Ag3MnV2O8 in P-1
functional: r²SCAN+U
largest local moment: 3.28 Bohr magnetons
magnetisation μ_0M: 0.00 T
energy change from FM to the most stable non-FM ordering: -1 meV per magnetic atom

LiGdO2 in R-3m
functional: r²SCAN
largest local moment: 6.85 Bohr magnetons
magnetisation μ_0M: 0.00 T
energy change from FM to the most stable non-FM ordering: -5 meV per magnetic atom

MgV8O9 in P-1
functional: r²SCAN
largest local moment: 2.10 Bohr magnetons
magnetisation μ_0M: 0.00 T
energy change from FM to the most stable non-FM ordering: -416.9 meV per magnetic atom

KNi2S2 in I4/mmm
functional: r²SCAN+rVV10
remark: the magnetic order is undecided
largest local moment: 1.06 Bohr magnetons
magnetisation μ_0M: 0.36 T
Fermi-level spin polarization magnitude: 36 %
energy change from FM to the most stable non-FM ordering: 1 meV per magnetic atom